## non-crystalline As2Se3, reaction Se-Se + H2O → Se-OH + H-Se of one molecule with one Se-Se bond, at one 2.31 Å bond picked as typical, with the attacked Se bonded to 1 Se and 1 As, and the leaving Se to 1 Se and 1 As at an angle of 103° to the bond, before the molecule comes
r²SCAN+rVV10 results
remark: a learned potential made the glass
Bader charge of the attacked Se: -0.18 e
Bader charge of the leaving Se: -0.14 e